r²SCAN+rVV10 on r²SCAN geometries gives one impact of a neutral 25 eV Ar atom on H/Si(100)-(2×1) (two H per dimer, one on each atom) (incident along the normal, on a line that passes 0.35 Å from H 1.4 Å above the top and 0.28 Å from Si at the top, slab at 0 K, at the moment of the greatest force on the projectile) (remark: not checked against measurements; one trajectory, not a mean) a potential energy change ΔE_pot from the resting slab and far-off projectile of 10.55 eV.
RPBE on r²SCAN geometries gives one impact of a neutral 6.8 eV Xe atom on bare Pt(111) (incident at 30° from the normal, on a line that passes 0.41 Å from Pt at the top and 0.81 Å from Pt 2.3 Å below the top, slab at 0 K, at the moment of the greatest force on the projectile) (remark: not checked against measurements; one trajectory, not a mean) a potential energy change ΔE_pot from the resting slab and far-off projectile of 5.18 eV.
r2SCAN meta-GGA predicts that one impact of a neutral 15 eV Ar atom on pristine tungsten (110) surface (incident along the normal, on a line that passes 0.87 Å from W at the top and 0.84 Å from W 2.1 Å below the top, slab at 0 K, at the moment of the greatest force on the projectile) (remark: not checked against measurements; one trajectory, not a mean) has a potential energy change ΔE_pot from the resting slab and far-off projectile of 10.88 eV.
RPBE on r²SCAN geometries gives one impact of a neutral 25 eV Ar atom on monoclinic-phase HfO2(-111) without adsorbates (incident along the normal, on a line that passes 0.83 Å from O 1.0 Å below the top and 1.46 Å from Hf 1.5 Å below the top, slab at 0 K, at the moment of the greatest force on the projectile) (remark: not checked against measurements; one trajectory, not a mean) a potential energy change ΔE_pot from the resting slab and far-off projectile of 14.91 eV.
RPBE on r²SCAN geometries gives one impact of a neutral 35 eV Ar atom on free sheet of graphene (incident along the normal, aimed at a point 0.1 Å from the middle of the widest gap between the top atoms, on a line that passes 1.32 Å from C at the top and 1.36 Å from C at the top, slab at 0 K, at the moment of the greatest force on the projectile) (remark: not checked against measurements; one trajectory, not a mean) a potential energy change ΔE_pot from the resting slab and far-off projectile of 19.04 eV.